| compound | system | theory | remark | result |
|---|---|---|---|---|
| a Si dangling bond (backed by two N and one O) with added NH2 near the interface of Si2N2O on Si(001) | 3.4 Å into the amorphous Si2N2O from interface 2 | HSE06 | one site in one model; the passivant also bonds to other atoms | net spin moment (charge state 0) 0.00 μB |
| an O vacancy near the interface of amorphous HfO2 on amorphous Al2O3 | 5.5 Å into the amorphous HfO2 from interface 1, at a site bonded to 3 Hf | HSE06 | one site in one model | net spin moment (charge state +2) 0.00 μB; shortest distance across the vacancy, Hf-Hf (charge state +2) 3.86 Å |
| O on C's site with added H near the interface of nitrided SiO2 on the polar faces of 4H-SiC | 6.8 Å into 4H-SiC from interface 1, Si face (0001) of 4H-SiC against nitrided SiO2 | HSE06 | one site in one model; the passivant doesn't stay bonded at the defect | net spin moment (charge state +3) 0.00 μB |
| a W vacancy near the interface of amorphous HfO2 on monolayer WS2 | 3.1 Å into the monolayer WS2 from interface 2, at a site bonded to 6 S | HSE06+D3(BJ) | one site in one model; the carrier is trapped on other atoms nearby | net spin moment (charge state +1) 1 μB; shortest distance across the vacancy, S-S (charge state +1) 2.88 Å; largest Hirshfeld spin of one atom, on W (charge state +1) 0.30 μB |
| Mg substitutional at the Se site of freestanding single-layer 2H-WSe2 | - | HSE06 | such sites, shapes and spins missed their lab check | net spin moment (charge +1) 1 μB; distance from the Mg atom to its nearest neighbour, W (charge +1) 2.79 Å; Bader charge of the Mg atom (charge +1) 1.51 e; net spin moment (charge 0) 2 μB; distance from the Mg atom to its nearest neighbour, W (charge 0) 2.79 Å; Bader charge of the Mg atom (charge 0) 1.47 e |
| C on O's site with added H near the interface of amorphous Al2O3 on β-Ga2O3(-201) | 0.8 Å into β-Ga2O3 from interface 1 | HSE06 | one site in one model; the passivant doesn't stay bonded at the defect | net spin moment (charge state +5) 0.00 μB |
| substitutional C on the Si site with added H near the HfO2/Si(001) interface | depth 3.2 Å in the Si, upper (001) face against HfO2, interface 1 | HSE06 | one site in one model | net spin moment (charge state 0) 1 μB; largest Hirshfeld spin of one atom, on Si (charge state 0) 0.54 μB |
| Si DB (three Si back bonds) with the DB atom replaced by B near the HfSiO4/Si(001) interface | 0.6 Å deep in Si, interface 2, bottom Si(001)/HfSiO4 interface | HSE06 | one site in one model | net spin moment (charge state -1) 1 μB; length of the B atom's shortest bond, to Si (charge state -1) 2.001 Å; intrinsic atomic orbital (IAO) charge of the B atom (charge state -1) -0.74 e; largest Hirshfeld spin of one atom, on B (charge state -1) 0.41 μB |
| As on Se's site in free-standing monolayer 1T-HfSe2 | - | HSE06 | a carrier spreads over the cell; such sites, shapes and spins missed their lab check | net spin moment (charge 0) 1 μB; distance from the As atom to its nearest neighbour, Hf (charge 0) 2.62 Å; Bader charge of the As atom (charge 0) -1.17 e |
| free-standing porous graphene (one hexagon of six atoms removed, all 6 edge atoms singly H-terminated) with one NO molecule on it | chemisorbed | RPBE-D3(0) on r²SCAN+rVV10 geometries | bonds of the sheet break open; the molecule pulls one of the sheet's atoms from its place; one such state, which may not be the lowest | net spin moment 1 μB |
| interstitial F atom in the vicinity of the a-HfO2/a-InGaZn4O7 interface | depth of 4.6 Å in amorphous HfO2 from interface 1, 2 Hf neighbor(s) in charge state +1, 3 Hf neighbor(s) in charge state -1 | HSE06 | one site in one model | net spin moment (charge state -1) 0.00 μB; length of the F atom's shortest bond, to Hf (charge state -1) 2.186 Å; intrinsic atomic orbital (IAO) charge of the F atom (charge state -1) -0.51 e |
| Ge vacancy near the interface of HfO2/SiO2 on Si0.75Ge0.25(001) pseudomorphically strained to Si | d = 4.5 Å from interface 4 on the Si0.75Ge0.25 side, lower Si0.75Ge0.25 (001) face contacting SiO2, 1×Ge + 3×Si coordination | HSE06 | one site in one model | net spin moment (charge state +1) 1 μB; shortest distance across the vacancy, Si-Ge (charge state +1) 2.87 Å; largest Hirshfeld spin of one atom, on Si (charge state +1) 0.47 μB |
| one NO molecule on free-standing monolayer h-BN with a ten-atom hole (two fused rings) whose 8 rim atoms each carry one H | the relaxed defect's two sides differ, and one is called the upper, in its physisorption well on the upper side on the way in | rev-vdW-DF2 on r²SCAN+rVV10 geometries | - | net spin moment 1 μB |
| interstitial N near the interface of amorphous Al2O3 on amorphous InGaZnO4 | 1.1 Å into the amorphous InGaZnO4 from interface 1, bonded to 1 Ga + 2 O at charge +3, bonded to 1 Al + 1 Ga + 1 O + 1 Zn at charge -1 | HSE06 | one site in one model | net spin moment (charge state +1) 0.00 μB; length of the N atom's shortest bond, to O (charge state +1) 1.190 Å; intrinsic atomic orbital (IAO) charge of the N atom (charge state +1) -0.18 e |
| an As vacancy near the interface of pseudomorphic In0.5Ga0.5As on InP(001) | 0.8 Å into the In0.5Ga0.5As from interface 1, at a site bonded to 1 Ga + 3 In | HSE06 | one site in one model | net spin moment (charge state 0) 1 μB; shortest distance across the vacancy, In-In (charge state 0) 3.13 Å; largest Hirshfeld spin of one atom, on In (charge state 0) 0.30 μB |
| adjacent substitutional niobium (on the tungsten site) and phosphorus (on the sulfur site) in free-standing monolayer 2H-WS2 | - | HSE06 | the spin is unsure; such sites, shapes and spins missed their lab check | net spin moment (charge 0) 0.0 μB |
| S on N's site with added H near the interface of SiO2 on the polar faces of GaN | d = 3.9 Å into GaN, interface 1: Ga-polar GaN(0001)/SiO2 | HSE06 | one site in one model | net spin moment (charge state +1) 1 μB; largest Hirshfeld spin of one atom, on Ga (charge state +1) 0.34 μB |
| interstitial H near the interface of Al2O3 on cation-terminated In0.5Ga0.5As(001) | 0.6 Å into the amorphous Al2O3 from interface 1, the upper cation-terminated (001) face of In0.5Ga0.5As against Al2O3, bonded to 1 O at charge +1, bonded to 1 O at charge -1 | HSE06 | one site in one model; the H stays a proton, with its electrons on the stack's own atoms | net spin moment (charge state -1) 0.00 μB; length of the H atom's shortest bond, to O (charge state -1) 0.997 Å; intrinsic atomic orbital (IAO) charge of the H atom (charge state -1) 0.38 e |
| complex of one oxygen vacancy and 2 hydrogen atoms near the interface of orthorhombic-phase HfO2(100) on amorphous SiO2 | 0.3 Å deep in the o-phase HfO2, relative to interface 1 | HSE06 | one site in one model | net spin moment (charge state +1) 1 μB; largest Hirshfeld spin of one atom, on Si (charge state +1) 0.35 μB |
| In substituting for P near the interface between Al2O3 and In-terminated InP(001) | 7.8 Å into the InP from interface 2, the lower cation-terminated (001) face of InP against Al2O3, at a site bonded to 4 In | HSE06 | one site in one model | net spin moment (charge state 0) 2 μB; length of the In atom's shortest bond, to In (charge state 0) 2.690 Å; intrinsic atomic orbital (IAO) charge of the In atom (charge state 0) -0.17 e; largest Hirshfeld spin of one atom, on In (charge state 0) 0.53 μB |
| V_Ga near the Al2SiO5/GaN(0001) interface | interface 1: Ga-polar GaN(0001) against Al2SiO5, site 6.1 Å into GaN with 4 N neighbours | HSE06 | one site in one model | net spin moment (charge state -2) 1 μB; shortest distance across the vacancy, N-N (charge state -2) 3.44 Å; largest Hirshfeld spin of one atom, on N (charge state -2) 0.75 μB |
| V_In with 2 added H near the a-HfO2/a-In2O3 interface | 0.8 angstroms inside the In2O3 (amorphous) from interface 1 | HSE06 | one site in one model | net spin moment (charge state +4) 1 μB; largest Hirshfeld spin of one atom, on O (charge state +4) 0.49 μB |
| C dangling bond (backed by three Si) with added SH near the interface of Al2O3 on 4H-SiC(0001) | at a depth of 1.1 Å in 4H-SiC, measured from interface 2 between its C face (000-1) and Al2O3 | HSE06 | one site in one model; the passivant doesn't stay bonded at the defect; the defect moves or rebonds away from this site; its depth differs with its charge | net spin moment (charge state -2) 0.00 μB |
| Si dangling bond (backed by three Si) with N in place of the Si near the interface of SiO2 on Si0.75Ge0.25(001) strained to Si | depth in Si0.75Ge0.25 = 0.8 Å, relative to interface 2 | HSE06 | one site in one model | net spin moment (charge state 0) 0.00 μB; length of the N atom's shortest bond, to Si (charge state 0) 1.860 Å; intrinsic atomic orbital (IAO) charge of the N atom (charge state 0) -0.95 e |